Relaxed structures from a DFT study of an ordered alloy with Sb on 1 of 8 N sites in AlN (P63mc); wurtzite structure, neutral Al8N7Sb cell of symmetry P3m1, in tension along [0001]

They can include metastable forms, forms that only their symmetry keeps from distorting, and reference structures, such as a clean host or a free molecule. Many lattices were held, and may come from another functional.

The crystal with its guest (Al8N7Sb), relaxed in r2SCAN with its tensile strain held at 10.32% and its other strains free:
{"group": "P3m1", "cell": {"a": 6.459, "c": 5.769}, "sites": [["Al", "1b", "1/3", "2/3", 0.1102], ["Al", "1c", "2/3", "1/3", 0.6388], ["Al", "3d", 0.1428, 0.2857, 0.4705], ["Al", "3d", 0.3215, 0.1607, 0.9785], ["N", "1c", "2/3", "1/3", 0.9802], ["N", "3d", 0.1573, 0.3146, 0.1311], ["N", "3d", 0.3191, 0.1596, 0.616], ["Sb", "1b", "1/3", "2/3", 0.6665]]}

The crystal with its guest (Al8N7Sb), relaxed in r2SCAN with its tensile strain held at 12.82% and its other strains free:
{"group": "P3m1", "cell": {"a": 6.438, "c": 5.9}, "sites": [["Al", "1a", 0, 0, 0.1041], ["Al", "1b", "1/3", "2/3", 0.6405], ["Al", "3d", 0.3795, 0.1897, 0.4707], ["Al", "3d", 0.506, 0.012, 0.9791], ["N", "1b", "1/3", "2/3", 0.9753], ["N", "3d", 0.3512, 0.1756, 0.1329], ["N", "3d", 0.5073, 0.0146, 0.6153], ["Sb", "1a", 0, 0, 0.67]]}

The crystal with its guest (Al8N7Sb), relaxed in r2SCAN with its tensile strain held at 15.32% and its other strains free:
{"group": "P3m1", "cell": {"a": 6.413, "c": 6.031}, "sites": [["Al", "1b", "1/3", "2/3", 0.0989], ["Al", "1c", "2/3", "1/3", 0.6407], ["Al", "3d", 0.1444, 0.2888, 0.4713], ["Al", "3d", 0.3216, 0.1608, 0.9828], ["N", "1c", "2/3", "1/3", 0.9706], ["N", "3d", 0.1584, 0.3167, 0.1346], ["N", "3d", 0.3198, 0.1599, 0.6109], ["Sb", "1b", "1/3", "2/3", 0.675]]}

The crystal with its guest (Al8N7Sb), relaxed in r2SCAN with its tensile strain held at 17.82% and its other strains free:
{"group": "P3m1", "cell": {"a": 6.377, "c": 6.162}, "sites": [["Al", "1b", "1/3", "2/3", 0.095], ["Al", "1c", "2/3", "1/3", 0.6324], ["Al", "3d", 0.1465, 0.293, 0.4708], ["Al", "3d", 0.3244, 0.1622, 0.0047], ["N", "1c", "2/3", "1/3", 0.9702], ["N", "3d", 0.1596, 0.3192, 0.1391], ["N", "3d", 0.3265, 0.1632, 0.5853], ["Sb", "1b", "1/3", "2/3", 0.6864]]}

The crystal with its guest (Al8N7Sb), relaxed in PBEsol with its tensile strain held at 10.63% and its other strains free:
{"group": "P3m1", "cell": {"a": 6.458, "c": 5.799}, "sites": [["Al", "1a", 0, 0, 0.6383], ["Al", "1c", "2/3", "1/3", 0.1131], ["Al", "3d", 0.0475, 0.5237, 0.4698], ["Al", "3d", 0.1728, 0.3455, 0.9769], ["N", "1a", 0, 0, 0.9788], ["N", "3d", 0.0188, 0.5094, 0.1313], ["N", "3d", 0.1738, 0.3477, 0.6165], ["Sb", "1c", "2/3", "1/3", 0.6702]]}

The crystal with its guest (Al8N7Sb), relaxed in PBEsol with its tensile strain held at 13.13% and its other strains free:
{"group": "P3m1", "cell": {"a": 6.434, "c": 5.93}, "sites": [["Al", "1a", 0, 0, 0.1077], ["Al", "1b", "1/3", "2/3", 0.6395], ["Al", "3d", 0.379, 0.1895, 0.4699], ["Al", "3d", 0.5062, 0.0123, 0.9771], ["N", "1b", "1/3", "2/3", 0.9743], ["N", "3d", 0.3516, 0.1758, 0.1334], ["N", "3d", 0.5074, 0.0147, 0.6159], ["Sb", "1a", 0, 0, 0.6736]]}

The crystal with its guest (Al8N7Sb), relaxed in PBEsol with its tensile strain held at 15.63% and its other strains free:
{"group": "P3m1", "cell": {"a": 6.409, "c": 6.061}, "sites": [["Al", "1a", 0, 0, 0.6394], ["Al", "1c", "2/3", "1/3", 0.1049], ["Al", "3d", 0.0438, 0.5219, 0.47], ["Al", "3d", 0.1729, 0.3457, 0.9799], ["N", "1a", 0, 0, 0.9686], ["N", "3d", 0.0173, 0.5086, 0.1354], ["N", "3d", 0.1736, 0.3471, 0.6115], ["Sb", "1c", "2/3", "1/3", 0.6809]]}

The crystal with its guest (Al8N7Sb), relaxed in PBEsol with its tensile strain held at 18.13% and its other strains free:
{"group": "P3m1", "cell": {"a": 6.372, "c": 6.192}, "sites": [["Al", "1a", 0, 0, 0.6368], ["Al", "1c", "2/3", "1/3", 0.1012], ["Al", "3d", 0.0408, 0.5204, 0.4698], ["Al", "3d", 0.1724, 0.3447, 0.9909], ["N", "1a", 0, 0, 0.9648], ["N", "3d", 0.0159, 0.5079, 0.1389], ["N", "3d", 0.1718, 0.3435, 0.5977], ["Sb", "1c", "2/3", "1/3", 0.6894]]}

The crystal with its guest (Al8N7Sb), relaxed in RPBE with its tensile strain held at 9.38% and its other strains free:
{"group": "P3m1", "cell": {"a": 6.555, "c": 5.8}, "sites": [["Al", "1a", 0, 0, 0.6393], ["Al", "1c", "2/3", "1/3", 0.1129], ["Al", "3d", 0.0485, 0.5243, 0.4708], ["Al", "3d", 0.1727, 0.3454, 0.978], ["N", "1a", 0, 0, 0.9812], ["N", "3d", 0.019, 0.5095, 0.1301], ["N", "3d", 0.1736, 0.3471, 0.6162], ["Sb", "1c", "2/3", "1/3", 0.6651]]}

The crystal with its guest (Al8N7Sb), relaxed in RPBE with its tensile strain held at 11.88% and its other strains free:
{"group": "P3m1", "cell": {"a": 6.531, "c": 5.933}, "sites": [["Al", "1a", 0, 0, 0.6405], ["Al", "1c", "2/3", "1/3", 0.1077], ["Al", "3d", 0.0471, 0.5236, 0.4709], ["Al", "3d", 0.1727, 0.3455, 0.9779], ["N", "1a", 0, 0, 0.9764], ["N", "3d", 0.0181, 0.509, 0.132], ["N", "3d", 0.1737, 0.3475, 0.6159], ["Sb", "1c", "2/3", "1/3", 0.6691]]}

The crystal with its guest (Al8N7Sb), relaxed in RPBE with its tensile strain held at 14.38% and its other strains free:
{"group": "P3m1", "cell": {"a": 6.508, "c": 6.066}, "sites": [["Al", "1a", 0, 0, 0.6412], ["Al", "1c", "2/3", "1/3", 0.1036], ["Al", "3d", 0.0454, 0.5227, 0.4716], ["Al", "3d", 0.1728, 0.3455, 0.9798], ["N", "1a", 0, 0, 0.9713], ["N", "3d", 0.0171, 0.5085, 0.1337], ["N", "3d", 0.1735, 0.3471, 0.613], ["Sb", "1c", "2/3", "1/3", 0.6737]]}

The crystal with its guest (Al8N7Sb), relaxed in RPBE with its tensile strain held at 16.88% and its other strains free:
{"group": "P3m1", "cell": {"a": 6.475, "c": 6.198}, "sites": [["Al", "1a", 0, 0, 0.1001], ["Al", "1b", "1/3", "2/3", 0.6378], ["Al", "3d", 0.3761, 0.1881, 0.4719], ["Al", "3d", 0.5056, 0.0112, 0.9906], ["N", "1b", "1/3", "2/3", 0.968], ["N", "3d", 0.3489, 0.1744, 0.1363], ["N", "3d", 0.5052, 0.0103, 0.5997], ["Sb", "1a", 0, 0, 0.6824]]}
